Crystal & Symmetry & Theory & Result & experiment \\
\hline
LaFeNi$_{4}$ & No. 65 & PBE & formation energy from the elements -0.23 eV atom⁻¹ & LaFeNi4 (CaCu5 type, P6/mmm): formation enthalpy = -129.7 kJ/mol (298 K, calorimetry) \\
CoOsF$_{6}$ & No. 148 & r²SCAN+U & D$_{calc}$ 5.94 g/cm³ & - \\